BaTiO3 (space group P4mm), tetragonal perovskite structure, in shear on (010) along [101], other stresses relaxed | RPBE (remark: in r2SCAN the structure is unstable, or nearly so, even before it's strained) | shear component of the Cauchy stress at an imposed shear strain of 1.4%: 0.08 GPa
iridium (100) surface, bare before adsorption, with 27.2 × 10¹⁴ F atoms/cm² adsorbed, simulation cell with a 1.18 nm² cross-section parallel to the surface | rev-vdW-DF2//r2SCAN+rVV10 (remark: a rebuilt layer, which a real surface needn't reach; r2SCAN+rVV10 missed its lab check on level shifts) | work function: 7.88 eV | shift in work function (ΔΦ) caused by the surface modification: 2.07 eV
amorphous ternary oxide containing gallium and zinc in a mole ratio of 1 to 1, O atom (bonded to 1 Ga and 3 Zn; 3.71 Å from the defect) at an O vacancy (charge +2; the missing O was bonded to 2 Ga and 1 Zn; nearest metals Ga at 1.9 Å, Zn at 2.0 Å, Ga at 2.7 Å, Ga at 3.3 Å and Zn at 3.4 Å) | r2SCAN (remark: not checked against measurements; a learned potential made the glass; without the cell's charged background, about 0.2 eV higher per unit of positive charge; with the core hole its sign may differ) | O 1s binding energy shift in the initial-state approximation, relative to the O mean in the pristine film: 0.21 eV | O 1s binding energy shift in the initial-state approximation, relative to the same atom without the defect: -0.04 eV
Y_Ta substitutional defect in amorphous Ta50N32O18, sample mean, one value per site | RPBE on r2SCAN geometries (remark: not checked against measurements; a learned potential made the glass; only 2 sites gave a value; sites were chosen for an easy hop of the host's atom) | E_bind to an adjacent Ta vacancy (> 0 for attraction): 0.43 eV | difference in vacancy-mediated diffusion activation energy from Ta self-diffusion, taken as barrier difference less vacancy binding energy: -1.86 eV
bulk AlAs (F-43m) in which 1.56% of the arsenic sites are occupied by sulfur (impurity density 3.4×10²⁰ cm⁻³), periodic dopants in the neutral charge state, lattice vectors of the r2SCAN-relaxed undoped host, spin-orbit effects omitted | TASK on r2SCAN geometries (remark: not checked against measurements) | number of free electrons donated by each dopant atom: 1
hexagonal La2O3 (space group P-3m1, #164), defect pair of a Si atom occupying a La lattice site and a Sr atom occupying a La lattice site (SiLa–SrLa), spin-1/2 center with charge +1 and roughly C1 symmetry | r2SCAN on HSE06 geometries (remark: a lower, rearranged state exists) | N↑ − N↓ summed over all La atoms: -0.01 electrons | N↑ − N↓ summed over all O atoms: 1.01 electrons | N↑ − N↓ summed over all Si atoms: 0.00 electrons | N↑ − N↓ summed over all Sr atoms: 0.00 electrons
amorphous indium gallium zinc oxide with an atomic ratio of In:Ga:Zn = 2:1:3, O atom (neighbours Zn at 1.85 Å (which has 4 O), Zn at 1.94 Å (5 O), In at 2.16 Å (4 O); 3.3 Å from the defect) at an O vacancy holding one H (charge -1; as H on metal; the missing O was bonded to 3 In; nearest metals In at 2.1 Å, In at 2.6 Å, In at 2.6 Å, Ga at 2.6 Å and Ga at 3.1 Å) | LAK ΔSCF on r2SCAN geometries (remark: not checked against measurements; a learned potential made the glass; the structure isn't a minimum in HSE06; it may ionize in a larger cell; metals trap two of the electrons, and in HSE06 such forms are almost never as stable as charge +1; without the cell's charged background, about 0.2 eV higher per unit of positive charge) | EB(O 1s) − ⟨EB(O 1s, defect-free film)⟩: -0.86 eV
pyridine adsorbed on bare tetragonal W2N(001), of the β-Mo2N type, non-dissociative adsorption, θ = 0.68 nm⁻² | r2SCAN+rVV10 (remark: the surface is metastable, as it has a lower form) | shortest bond length between an C atom of the adsorbate and an W atom of the surface: 2.21 Å | shortest bond length between an N atom of the adsorbate and an W atom of the surface: 2.08 Å | maximum adsorption-induced C–C bond length change: 0.106 Å | maximum change in C–N bond length upon adsorption: 0.080 Å
acetic acid adsorbed on bare NiO(100), coverage 0.73 per nm², intact | r2SCAN+rVV10 (remark: no Hubbard U; at best metastable, as a reacted form is lower in r2SCAN+rVV10) | shortest bond length between an O atom of the adsorbate and an Ni atom of the surface: 2.02 Å | shortest H···acceptor distance in an O-H···O hydrogen bond from the adsorbate: 1.38 Å | maximum change in O–H bond length upon adsorption: 0.114 Å | maximum change in C–O bond length upon adsorption: -0.055 Å | maximum adsorption-induced C–C bond length change: -0.001 Å
conversion of one W(CO)6(g) with 6 NH3(g) to W(s), releasing 6 HCN(g) and 6 H2O(g) | r2SCAN+rVV10//rev-vdW-DF2 (remark: this method missed its lab check, putting depositions too far uphill) | electronic energy change of the reaction, ΔE: 8.18 eV | reaction Gibbs energy at 200 °C with all gaseous species at partial pressures of 1 bar: 4.13 eV | reaction Gibbs energy at 300 °C with all gaseous species at partial pressures of 1 bar: 3.39 eV | reaction Gibbs energy at 400 °C with all gaseous species at partial pressures of 1 bar: 2.65 eV
bare TiN(100) + 22.4 O/nm², recoil ejection of Ti from the surface, Ti atom 2.15 Å below the topmost atom, with 5 Ti-O bonds to the surface, 14.77 eV recoil along the outward surface normal, 0.71 nm² cell, 0 K, single trajectory | r2SCAN molecular dynamics | potential energy change at 68 fs: 11.03 eV | potential energy change at 87.58 fs: 11.13 eV | potential energy change at 108.37 fs: 10.65 eV | potential energy change at 130.83 fs: 11.37 eV
oxidative addition reaction Ir(CH2CHCH2)(CO)2 + H2O → IrH(CH2CHCH2)(OH)(CO)2 in the gas phase | transition-state theory with Eckart tunneling on r2SCAN-D4//ωB97X-D3(BJ) (remark: the same calculation in ωB97M-V missed its lab check on rates; may be far slower at low pressure) | log10 of the high-pressure-limit rate constant (cm³ molecule⁻¹ s⁻¹) at 100 °C: -30.4 | log10 of the high-pressure-limit rate constant (cm³ molecule⁻¹ s⁻¹) at 200 °C: -26.9 | log10 of the high-pressure-limit rate constant (cm³ molecule⁻¹ s⁻¹) at 300 °C: -24.5 | log10 of the high-pressure-limit rate constant (cm³ molecule⁻¹ s⁻¹) at 400 °C: -22.8
ScF3(100) (6-fold coordinated site), reaction Sc(PMe3)2* + 3 F* → Sc vacancy + ScF3(PMe3)2(g) at a top Sc atom (originally bonded to 6 F), simulation cell with a 1.62 nm² cross-section parallel to the surface | r2SCAN+rVV10 (remark: not checked against measurements; a state may be metastable; includes a rearrangement of the surface; the vacancy's form may be peculiar to r2SCAN+rVV10) | energy required for desorption of the etch product: 3.65 eV
freestanding (-111)-oriented monoclinic ZrO2 (P21/c) thin film with a thickness of 6 cation layers, clean surfaces, 2 Nd substituting for Zr and 1 O vacancy per 44 Å² cell, dopants in the surface cation layer | LDA on r2SCAN+rVV10 geometries (remark: not checked against measurements) | Nd substitution energy, hexagonal Nd2O3 consumed and monoclinic ZrO2 produced: -0.525 eV per Nd | vacuum-level step change ΔΔE_vac (doped minus undoped, dopant side minus opposite side): -1.25 eV
gas-phase ion-pair formation e⁻ + CoCp(thf) → Co(thf)⁺ + Cp⁻ + e⁻, thf: tetrahydrofuran | ωB97M-V//ωB97X-D3(BJ) (remark: not checked against measurements) | 0 K thermochemical limit for the reaction: 7.26 eV
Co (space group Fm-3m, #225), Si impurity on the (111) surface, Si adatom in a terrace hcp hollow of the unreconstructed stepped (332) surface, 11.3 Å terraces separated by close-packed B steps with triangular microfacets, one adatom per 7.3 Å of step | PBEsol | height h above the ideal (unrelaxed) terrace: 1.63 Å | shortest Si-Co interatomic distance: 2.22 Å
Zn at the Σ3 (112)[1-10] symmetric tilt grain boundary in fcc Rh, substituting for Rh 3.6 Å from the boundary plane, one solute atom per 0.71 nm² | r2SCAN (remark: this method missed its lab check) | segregation energy relative to a substitutional site in bulk Rh (negative = favorable segregation): -0.09 eV
bare wurtzite ZnO(10-10), ordered monolayer of the phosphonic acid C6H2F5O3P (R-PO(OH)2 → RPO3H* + H*, R = pentafluorophenyl, H* on a surface anion), 3.98 molecules per nm², 2 per cell | BEEF-vdW on rev-vdW-DF2 geometries (remark: this kind of calculation missed its lab check; such changes were mostly too negative; protons moved, so the layer isn't quite the equation's product) | coating-induced vacuum level shift without band bending: 1.30 eV
gas-phase oxidative addition Ir(EtCp)(CO) + SiH4 → IrH(EtCp)(SiH3)(CO) | PW6B95-D3(BJ)//ωB97X-D3(BJ) (remark: the same calculation in ωB97M-V missed its lab check on activation energies; strong spin-orbit coupling is left out) | activation enthalpy ΔH‡ at 298 K for the triplet pathway from isolated reactants: 3.3 kJ mol⁻¹
*SiH3N(C(CH3)(NCH(CH3)2))(CH(CH3)2) → *iPr-amd + *SiH3 step on copper (111), iPr-amd: N,N'-diisopropylacetamidinate | harmonic transition-state theory on RPBE//rev-vdW-DF2 (remark: a lower, chelated state may have been missed; the reactant is unbound in this method, so this means little) | log10 kf(200 °C) in s⁻¹: 6.1 | log10 kf(300 °C) in s⁻¹: 7.3 | log10 kf(400 °C) in s⁻¹: 8.1
amorphous In-Ga-Zn oxide (In:Ga:Zn = 2:1:2), Ga atom (bonded to 4 O; 3.52 Å from the defect) at an O vacancy holding two H (charge +2; as one H on metal and a hydroxyl; the missing O was bonded to 2 In and 1 Zn; nearest metals In at 1.8 Å, Zn at 2.5 Å, Zn at 2.7 Å, In at 2.8 Å and Zn at 3.2 Å) | r2SCAN (remark: such values missed their lab check; a learned potential made the glass; the structure isn't a minimum in HSE06; includes a lasting rearrangement of the glass) | ⁷¹Ga C_Q: 14.7 MHz | asymmetry parameter of the nuclear quadrupole interaction: 0.15
reaction Al(dmap)I* → Al(dmap)* + I* on Al/Cu-terminated θ-CuAl2(101), dmap: 1-dimethylamino-2-propoxide | optB88-vdW//rev-vdW-DF2 (remark: this method puts whole depositions too far uphill) | reaction energy with each species adsorbed separately: 0.09 eV
aqueous cleavage of the Si-O bond of Si(OSiH3)2(O⁻)-OSiH3 (a cluster model of SiO2 in an alkali) by water (helped by H3PO4), 3 additional explicit H₂O, etchant at 1 mol L⁻¹, associative reaction path | ωB97M-V/SMD//B3LYP-D4 (remark: this method missed its lab check) | Gibbs free energy of the product complex relative to the separated reactants at 25 °C: -34.8 kJ mol⁻¹
aqueous [Ti(C2O4)2(H2O)3] complex, pentagonal bipyramidal, singlet, ligand bound by 4 carboxyl O; ligand, in any protonation state: oxalate | ωB97M-V/SMD//B3LYP-D4 with no outer waters | net atomic charge of titanium from intrinsic atomic orbitals: 1.58 e | mean intrinsic atomic orbital charge per oxalate ligand: -1.14 e | average IAO charge per water ligand: 0.23 e | most positive H atomic charge (IAO): 0.455 e
near-interfacial O atom occupying one C site in a stack of SiO2 on the polar planes of 4H-SiC, 0.1 Å into amorphous SiO2 from interface 2 (C face, (000-1), of 4H-SiC), site bonded to 4 Si | HISS (remark: one site in one model; the same calculation in HSE06 missed its lab check) | effective correlation energy U (negative for negative-U behavior), charge state +1: 0.17 eV
a shorted capacitor of polar (Pca21) ZrO2 (001) between Mo(110) electrodes, 8 cation planes thick, bcc Mo strained to fit the film, abrupt single-domain model, polarization counted from cubic fluorite, with 1/2 O removed and 1/2 N added for each outermost cation at its top interface, polarized toward the top interface | LDA on r2SCAN+rVV10 geometries (remark: the same calculation in HSE06 missed its lab check) | n-type SBH (polarization away from the interface): 1.08 eV | φBn at the interface where P points from the film into the electrode: 0.48 eV | depth of the valence-band maximum below the electrode Fermi level (P away from the interface): 2.75 eV | hole barrier height for polarization directed toward the interface: 3.35 eV
MgZnO2:Sb (space group Pmc2₁) with Sb substituting 12.5% of Zn, [Sb_Zn] = 2.6×10²¹ cm⁻³, ordered alloy host, neutral dopants in a periodic supercell, lattice fixed at undoped r2SCAN values, Cs site, without spin-orbit coupling | HSE06 on r2SCAN geometries (remark: not checked against measurements; the host is distorted throughout the cell; another form is close in energy, and other methods may prefer it) | calculated minority-spin in-gap impurity band centroid above the valence band edge: 1.67 eV | calculated onset of the impurity band in the gap (minority spin, VBM set to zero): 1.33 eV | calculated top of the minority-spin in-gap impurity band relative to the VBM: 1.76 eV | electron filling of the in-gap impurity band (minority spin): 100 % | projection of the spin-down (minority) in-gap impurity band onto the Sb atom: 29 % | contribution of the atoms neighboring Sb to the minority-spin in-gap impurity band: 59 %
Cu_1 on Au(100) | RPBE (remark: the same calculation in r2SCAN+rVV10 missed its lab check on barriers) | lowest hopping diffusion barrier: 0.721 eV | E_exch, barrier for swapping with a top-layer atom: 0.191 eV
Mo(110) with no preadsorbed species, band of the wag of CH2 bonded to C and Ru (the higher in wavenumber of 2 such; one mode per cell) at the reacting site after the step Ru(dmbd)(CO)3 → Ru(dmbd)(CO)2* + CO* (dmbd = 2,3-dimethylbutadiene), cell covering 1.1 square nanometres | r2SCAN+rVV10 (remark: such values missed their lab check in r2SCAN+rVV10; the product may have lower forms) | harmonic frequency ω: 933 1/cm | ν̃_harm with H replaced by ²H: 725 1/cm
α-cristobalite SiO2(101) with 2.4 OSiMe3 and 2.4 OH per nm², intact adsorbed NH3, coverage 0.61 per nm² | r2SCAN on r2SCAN+rVV10 geometries (remark: one of several forms of this termination) | ΔE_vac relative to the adsorbate-free surface: -0.23 eV
amorphous In-Ga-Zn oxide (In:Ga:Zn = 4:1:1), In atom (bonded to 6 O; 3.62 Å from the defect) at an O vacancy (charge +2; the missing O was bonded to 3 In; nearest metals In at 2.3 Å, In at 2.4 Å, In at 2.8 Å, In at 3.6 Å and In at 3.6 Å) | HSE06 on r2SCAN geometries (remark: such values missed their lab check, which had only other elements; a learned potential made the glass; includes a lasting rearrangement of the glass) | C_Q (e²qQ/h) of ¹¹⁵In: 282 MHz
rhombohedral LaAlO3 (space group R-3c, #167), W in an interstitial position (W_i) | HSE06 (remark: a lower state may be missing; spin-orbit coupling matters here, and is left out; less sure for a partly filled d or f shell; r2SCAN misplaces the host's 4f levels; an unsure finite-size correction; the host's gap may be too narrow; the guest may have taken a host atom's site; this method missed its lab check) | (+6/+5) CTL above the VBM: 2.15 eV | (+6/+5) CTL below the CBM: 3.33 eV